| formula | system | functional | remark | oxygen-17 quadrupolar coupling C_Q [MHz] |
|---|---|---|---|---|
| InGaZnO4 in the amorphous phase | O atom (bonded to 1 In, 1 Ga and 1 Zn; 3.19 Å from the defect) at interstitial H (charge -1; as H on metal; nearest metals Zn at 1.6 Å, Zn at 1.8 Å, Ga at 2.6 Å, Zn at 2.7 Å and In at 3.2 Å) | LAK on r2SCAN geometries | such values missed their lab check; a learned potential made the glass; usually not the lowest form at this charge | 4.73 |